BaSr$_{2}$Zn$_{3}$O$_{6}$ (barium strontium zinc oxide) (space group C2, no. 5)
functional: DFT-r2SCAN
volume: 15.7 Å3/atom

Pd2AuIn (space group P4/mmm)
functional: r2SCAN+rVV10
ΔH$_{f}$: -0.49 eV/atom

intermetallic Nb$_{6}$FeBi$_{2}$ (space group P-62m, no. 189), -4.5% (11-20) biaxial strain
functional: DFT-PBEsol
volume: 17.9 Å3/atom

1T-VS2 (space group P-3m1), at 1.5 GPa
functional: r2SCAN+D3(BJ)
mean density of states in a window of roughly ±0.2 eV centred on E$_{F}$: 0.710 states/eV per atom
avg. Fermi velocity v$_{F}$: 3.223 10⁵ m/s

K₂Cd₂STeSe (space group Cm), +0.75% biaxial strain in the (001) plane
functional: PBE0
calculated E$_{gap}$: 2.84 eV

Ag2MoBr6 (space group R-3)
functional: rev-vdW-DF2
volume: 26.9 Å3/atom

intermetallic CoMn$_{2}$Ni$_{6}$ (space group C2/m, no. 12)
functional: SevenNet-0 (machine-learned potential)
lowest zone-center optical phonon frequency (negative if imaginary): 128.6 cm-1

WNb$_{2}$Ge$_{2}$Si$_{4}$ (space group C2/m, no. 12), uniaxially strained by +2% along [001]
functional: LAK
mean density of states in a window of roughly ±0.2 eV centred on E$_{F}$: 0.254 states/eV per atom

C$_{3}$H$_{5}$NS$_{2}$ (space group P-1, no. 2), pressurized to 1.5 GPa
functional: rVV10
hole effective mass (harmonic mean over directions): 1.107 m_e

LaAgTiO4 (space group P4/nmm), at 9 GPa
functional: DFT-r2SCAN
hole effective mass (harmonic mean over directions): 1.175 m_e

wadsleyite (Mg2SiO4) (space group Imma), +3.6% biaxial strain in the (001) plane
functional: DFT-r2SCAN
longest center-to-vertex distance in the Si coordination polyhedron: 1.728 Å
ε$_{zz}$ (z normal to the (001) plane): -2.451 %

intermetallic Fe$_{7}$Mn$_{3}$ (space group P3m1, no. 156), sheared by +2.25% between the [0001] and [11-20] axes
functional: SOGGA
mean density of states in a window of roughly ±0.2 eV centred on E$_{F}$: 1.235 states/eV per atom

Sr$_{3}$Zn$_{4}$Si$_{2}$ (strontium zinc silicide) (space group C2/m, no. 12), pressurized to 6 GPa
functional: DFT-r2SCAN
volume: 21.7 Å3/atom

CsMnC$_{3}$N$_{3}$ (space group Fm-3m, no. 225), uniaxially strained by -2.25% along [111]
functional: WC
net magnetization: 0.12 μ_B/atom

In2AsP (space group Imma)
functional: DFT-r2SCAN
calculated E$_{gap}$: 0.00 eV

intermetallic Zr$_{2}$NiAu$_{3}$ (space group P4mm, no. 99)
functional: mBEEF
remark: doubtful: it includes the strain energy of another functional's geometry
ΔH$_{f}$: -0.68 eV/atom

intermetallic Cu$_{4}$AgAl$_{5}$ (space group P4/mmm, no. 123), uniaxially strained by +2.4% along [110]
functional: DFT-PBEsol
mean density of states in a window of roughly ±0.2 eV centred on E$_{F}$: 0.312 states/eV per atom

FeCo$_{2}$Ge$_{4}$ (iron cobalt germanide) (space group C2/m, no. 12), +2.4% (001) biaxial strain
functional: PBEsol+DMFT
largest persistent d-electron local moment in the paramagnet: 0.415 μ_B
largest equal-time local magnetic moment of any d shell: 1.690 μ_B
quasiparticle mass enhancement factor m*/m$_{b}$: 1.599

LaCdAg$_{3}$Si$_{2}$ (lanthanum cadmium silver silicide) (space group Amm2, no. 38)
functional: DFT-r2SCAN
remark: doubtful: it includes the strain energy of another functional's geometry
ΔH$_{f}$: -0.32 eV/atom

scheelite lutetium niobate
functional: DFT-HSE06
ρ: 7.660 g cm⁻³
mean nearest-neighbour distance: 1.936 Å
length of lattice vector a: 5.145 Å
c lattice constant: 10.87 Å
mean distance d$_{avg}$ of the 4 nearest atoms from the Nb site: 1.863 Å

HfFeCo4 (space group F-43m)
functional: DFT-PBEsol
calculated E$_{gap}$: 0.00 eV

intermetallic Ti$_{4}$Co$_{2}$AgIn$_{4}$ (space group P2/m, no. 10)
functional: DFT-r2SCAN
volume: 17.6 Å3/atom

Sr2HfTiO6 (space group P4/mmm), at 7.5 GPa
functional: r2SCAN+D3(BJ)-ATM
volume: 12.4 Å3/atom

intermetallic TaMnNi$_{5}$Rh (space group Pmmm, no. 47), uniaxially strained by +0.8% along [010]
functional: DFT-r2SCAN
volume: 12.2 Å3/atom

wurtzite HgSe (space group P63mc)
functional: SOGGA
calculated E$_{gap}$: 0.00 eV
experiment: HgSe (F-43m): band gap 0.0 eV (zero-gap material)

CuY2PSe2 (space group I-4m2)
functional: DFT-PBEsol
remark: doubtful
average electronic part of the relative permittivity: 8.265
n$_{∞}$ (orientational average): 2.875

BaSrNb$_{2}$O$_{6}$ (barium strontium niobium oxide) (space group Fm-3m, no. 225)
functional: DFT-r2SCAN
volume: 13.5 Å3/atom

TaNb2Ni2Al7 (space group Cm), at 16 GPa
functional: DFT-r2SCAN
length of lattice vector a: 13.15 Å
lattice parameter b: 5.245 Å
c lattice constant: 4.770 Å
ρ: 6.810 g cm⁻³
mean nearest-neighbour distance: 2.582 Å
shortest Ta–X distance (X in the first shell): 2.626 Å

InBiSe2 (space group C2/m)
functional: DFT-r2SCAN
calculated E$_{gap}$: 0.00 eV

Mg$_{2}$SOCl$_{2}$ (space group C2, no. 5)
functional: rev-vdW-DF2
lowest zone-center optical phonon frequency (negative if imaginary): -46.70 cm-1

C$_{14}$H$_{10}$N$_{4}$O$_{4}$ (space group P-1, no. 2), pressurized to 0.5 GPa
functional: MS0
calculated E$_{gap}$: 3.24 eV

Ta$_{2}$SnSe$_{4}$ (tantalum tin selenide) (space group Imm2, no. 44), +1.2% (100) biaxial strain
functional: SevenNet-0 (machine-learned potential)
volume: 24.8 Å3/atom